Computed values

bismuth(III) oxide in R3̄c by DD-r2SCANH with spin-orbit coupling -> theoretical band gap 3.34 eV [measured: Bi2O3 (α): band gap = 2.85 eV (indirect)]
Cs₃BI₆ in P3 by r²SCAN -> net moment 0.00 μB per atom
SrBiNbO5 in P21/c by r²SCAN -> density 5.97 g/cm³, energy above competing phases 44 meV/atom, cohesive energy 5.65 eV/atom
YAu₃P₂ in Fd3̄m by r2SCAN+rVV10 -> net moment 0.00 μB per atom
Sc₂Co₂In(100) surface in P4/mbm by r²SCAN -> work function 3.37 eV
ZrBe2C2 in P-3m1 by r2SCAN+rVV10 -> net moment 0.00 μB per atom
Mg₅Si in P2₁/m by r²SCAN -> volume 22.5 Å³ per atom
NiAl₂O₃(O₂) in C2/c by r2SCAN+U -> volume 8.8 Å³ per atom
CoPd in Cmcm by r²SCAN -> largest atomic moment 2.20 μB, magnetisation 1.06 T, size of the spin polarisation at Fermi level 60 %, lead of parallel spins over the best other order 57 meV per magnetic atom [measured: CoPd (phase not stated): saturation moment per atom = 1.16 μB; CoPd (phase not stated): ordered moment = 2 μB (for Co, neutron diffraction)]
TaMn₂Fe₆(21̄1̄3) surface in R3̄ by r²SCAN -> surface energy 2.20 J/m²
FeIr2 in P-3m1 by r²SCAN -> gain of a spin spiral over the lowest collinear order 0.0 meV per magnetic atom, twist of the spin spiral 0 ° per nm, angle from collinear of the spiral's nearest spins that turn 0.00 °, share of a twist's cost that competing couplings take away 50 %
Mg₄Se₃S in R3m by r2SCAN+rVV10 -> volume 25.1 Å³ per atom